At the r2SCAN+rVV10 level, InBi [P4/nmm] shows an electrons per atom (filled shells, In 5s) of 1.3, a band centre from the Fermi level (filled shells, In 5s) of -4.76 eV, an electrons per atom (filled shells, In 5p) of 1.7, an electrons per atom (filled shells, Bi 6s) of 1.8, a band centre from the Fermi level (filled shells, Bi 6s) of -10.40 eV and an electrons per atom (filled shells, Bi 6p) of 3.1.
At the r2SCAN+rVV10 level, IrPSr2 [P2_1/m] shows a reflectance (450 nm) of 36 %, a reflectance (550 nm) of 36 %, a reflectance (633 nm) of 40 % and a reflectance (650 nm) of 39 %.
According to HSE06, ZrOF2 [Pnna] has a calculated least direct gap of 6.32 eV and a calculated band gap with spin-orbit coupling of 6.32 eV.
At the r2SCAN+U level, BaCaFe4O7 [Cc] shows an electrons per atom (filled shells, Ba 5p) of 5.9, a band centre from the valence band top (filled shells, Ba 5p) of -12.59 eV, an electrons per atom (filled shells, Fe 3d) of 6.0, a band centre from the valence band top (filled shells, Fe 3d) of -4.85 eV, an electrons per atom (filled shells, O 2p) of 5.2 and a band centre from the valence band top (filled shells, O 2p) of -3.80 eV.